When Na(i) in GaN (minimum-energy geometry along the jump path) is calculated with r2SCAN (remark: not checked against measurements), the minimum principal component of the elastic dipole tensor, charge state +1, Fermi level at the valence band maximum (positive for expansion) is 8.4 eV, the intermediate principal value of the force dipole tensor (elastic dipole, positive for dilation of the crystal) in the +1 charge state, E_F at the valence band top is 15.7 eV and the largest eigenvalue of the defect force-dipole tensor at charge +1, with the Fermi level at the valence band edge (positive when the defect expands the lattice) is 15.7 eV.
When a vacancy of Hf next to a vacancy of O in HfSiO4 (I41/amd) (in its lowest form at each charge) is calculated with HSE06 (remark: not checked against measurements), the minimum principal component of the elastic dipole tensor, charge state -2, Fermi level at the valence band maximum (positive for expansion) is 8.5 eV, the intermediate principal value of the force dipole tensor (elastic dipole, positive for dilation of the crystal) in the -2 charge state, E_F at the valence band top is 12.2 eV and the largest eigenvalue of the defect force-dipole tensor at charge -2, with the Fermi level at the valence band edge (positive when the defect expands the lattice) is 25.2 eV.
When N on Si's site in beta-Si3N4 (P63/m) (in its lowest form at each charge) is calculated with r2SCAN (remark: not checked against measurements), the minimum principal component of the elastic dipole tensor, charge state -1, Fermi level at the valence band maximum (positive for expansion) is -7.1 eV, the intermediate principal value of the force dipole tensor (elastic dipole, positive for dilation of the crystal) in the -1 charge state, E_F at the valence band top is 6.3 eV and the largest eigenvalue of the defect force-dipole tensor at charge -1, with the Fermi level at the valence band edge (positive when the defect expands the lattice) is 7.5 eV.
When H(i) in baddeleyite-type HfO2 (minimum-energy geometry along the jump path) is calculated with HSE06 (remark: a rival form or path lies close; not checked against measurements), the minimum principal component of the elastic dipole tensor, charge state +1, Fermi level at the valence band maximum (positive for expansion) is -1.6 eV, the intermediate principal value of the force dipole tensor (elastic dipole, positive for dilation of the crystal) in the +1 charge state, E_F at the valence band top is 1.4 eV and the largest eigenvalue of the defect force-dipole tensor at charge +1, with the Fermi level at the valence band edge (positive when the defect expands the lattice) is 5.5 eV.
When the Ga(Si)–F(i) complex in Si (lowest-energy configuration for each charge state) is calculated with r2SCAN, the P_min (q = 0), lowest principal value of the elastic dipole tensor P_ij (P > 0 for expansion) is 5.9 eV, the second-largest principal component of the elastic dipole tensor for charge state 0 (positive if the defect expands the lattice) is 6.3 eV and the P_1 in the 0 charge state (elastic dipole principal values ordered P_1 ≥ P_2 ≥ P_3, positive for dilatation of the crystal) is 17.4 eV.
We ran PBEsol on Ge on Ru's site next to a vacancy of Ru in hcp Ru (P63/mmc) (in the lowest form on its migration path) (remark: a rival form or path lies close; this method missed its lab check) and found that its lowest eigenvalue of the elastic dipole tensor (positive for lattice expansion) is -8.5 eV, its intermediate eigenvalue of the elastic dipole tensor (positive for lattice expansion) is -7.6 eV and its elastic dipole tensor, max. principal value (> 0 for expansion) is -4.0 eV.
We ran r2SCAN on Ti(i) in 4H-SiC (minimum-energy geometry along the jump path) (remark: the supercell may bias an open shell's anisotropy; not checked against measurements) and found that its minimum principal component of the elastic dipole tensor, charge state +2, Fermi level at the valence band maximum (positive for expansion) is 9.2 eV, its intermediate principal value of the force dipole tensor (elastic dipole, positive for dilation of the crystal) in the +2 charge state, E_F at the valence band top is 23.0 eV and its largest eigenvalue of the defect force-dipole tensor at charge +2, with the Fermi level at the valence band edge (positive when the defect expands the lattice) is 23.0 eV.
We ran DD-r2SCAN on Mg(Al) in α-Al2O3 (R-3c) (lowest-energy configuration for each charge state) (remark: not checked against measurements) and found that its minimum principal component of the elastic dipole tensor, charge state -1, Fermi level at the valence band maximum (positive for expansion) is 1.5 eV, its intermediate principal value of the force dipole tensor (elastic dipole, positive for dilation of the crystal) in the -1 charge state, E_F at the valence band top is 11.1 eV and its largest eigenvalue of the defect force-dipole tensor at charge -1, with the Fermi level at the valence band edge (positive when the defect expands the lattice) is 11.1 eV.